Simulation summary

| Crystal | System | Theory | Remark | Enthalpy of reaction at 298 K [eV] |
|---|---|---|---|---|
| reaction 2 MoOF4(g) + B2H6(g) → Mo(s) + MoO2F2(g) + 2 BF3(g) + 3 H2(g) | - | ωB97M-V with measured sublimation enthalpies | this method missed its lab check | -6.50 |
| reaction Ru(CH2CHCH2)2(cod)(g) + 14 O2(g) → Ru(s) + 14 CO2(g) + 11 H2(g) | cod: 1,5-cyclooctadiene | ωB97M-V with measured sublimation enthalpies | this method missed its lab check | -58.10 |